Q: What does r²SCAN ΔSCF on r²SCAN+rVV10 geometries give for an F atom (bonded to Si, and to Al of the surface) of intact adsorbed SiMe3F on bare NiAl(110) (coverage 1.08 per nm²) (remark: not checked against measurements)?
A: The initial-state part of the F 1s shift (relative to F bonded to Si in gaseous SiMe3F, after adding the adsorbate-free surface's work function) is 2.45 eV.